DFT (r2SCAN) run on La4Rh4PbSi3 (I4mm), in the Y4Rh4PbSi3 lattice finished: lowest optical phonon at the zone centre (negative if imaginary) = 72.46 cm⁻¹
DFT (r2SCAN) run on KHBrI (Pm) finished: lowest optical phonon at the zone centre (negative if imaginary) = 38.42 cm⁻¹, mean electronic relative permittivity = 2.585, long-wavelength refractive index (mean over directions) = 1.608
DFT (LDA) run on Cs2HgGeSe4 (I-4) finished: lowest optical phonon at the zone centre (negative if imaginary) = 22.72 cm⁻¹
DFT (PBEsol) run on VMoO2 (R-3m) finished: lowest optical phonon at the zone centre (negative if imaginary) = 141.7 cm⁻¹